* thermal ALD of RhAl on Al/Rh-terminated RhAl(110) from [RhCl(CO)2]2, then Al(C2H5)3, doses: 10 Pa for 2 s then 100 Pa for 10 s, with 5 s purges: a mean-field microkinetic model on RPBE//rev-vdW-DF2 (worse than guessing on published processes) (remark: this model missed its lab check; growth from the precursor alone may be false; the model has no sink for the precursor's carbon, so any that stays limits growth; self-limited growth, off the film's composition) net areal density of Al atoms added per cycle at 100 °C 0.00 atoms/nm², net areal density of Rh atoms added per cycle at 100 °C 1.0 atoms/nm²
* thermal ALD of Al3Sc on Al/Sc-terminated Al3Sc(111) from Sc(N(CH3)2)3, then Al(C2H5)3, doses: 10 Pa for 2 s then 100 Pa for 10 s, with 5 s purges: a mean-field microkinetic model on optB88-vdW//rev-vdW-DF2 (worse than guessing on published processes) (remark: this model missed its lab check; growth from the precursor alone may be false; the model has no sink for the precursor's carbon, so any that stays limits growth; saturation is unsure, as dense layers rebuild the surface; no growth of Al3Sc, with solid C favoured; that may be false, as this functional puts deposition too far uphill; not yet steady) net areal density of Al atoms added per cycle at 300 °C 0.057 atoms/nm², net areal density of Sc atoms added per cycle at 300 °C 0.00 atoms/nm²